First-principles data

| Crystal | System | Functional | Remark | Axial nickel-61 hyperfine coupling constant b (convention A∥ = a + 2b) [MHz] |
|---|---|---|---|---|
| MgO | Ni_Mg defect, charge 0, spin 1, about Oh symmetry, nucleus: Ni with 6 O at 2.11 Å, part of the defect and with the most spin | r²SCAN on HSE06 geometries | transition-metal guests' couplings missed their lab check; the orbital term is left out, and may be large | 0.00 |